Calculated properties

HSE06 ΔSCF on r2SCAN+rVV10 geometries gives a V atom (in ClH2NOV; bonded to O, N and Cl, and to O of the surface) of the adsorbed product of the step O-VOCl2* + NH3 → O-VOCl(NH2)* + HCl (earlier: VOCl3 binds at O-H and loses Cl as HCl) on α-cristobalite SiO2(101) with 4.9 single silanols per nm² (coverage 0.61 per nm²) (remark: its lab check passed, but had no case like this; its calibration, in a metal, may not carry over; the product may have lower forms; less sure, as electrons probably drifted into a level that the hole pulls down; less sure for a transition metal in a compound) a binding energy Eb of the vanadium 2p3/2 level with respect to the vacuum level of the surface without adsorbates (calibrated to one measured line) of 523.31 eV.